Y2SSeH2 [P-3m1] / vdW-DF3-opt2 / mean electron mass: 0.29 electron masses